Calculations on EtSH adsorbed on fluorinated α-Al2O3(1-102), with 8.2 terminal F and 8.2 bridging F per nm² (coverage 0.82 per nm², intact) with r2SCAN+rVV10 (remark: the surface is metastable, as it has a lower form; a bond of the surface opens) yield a shortest bond from adsorbate S to surface Al of 2.43 Å, a shortest hydrogen bond (S-H···F, from the adsorbate's H to the acceptor) of 2.14 Å and a largest change in S-C bond length on adsorption of 0.031 Å.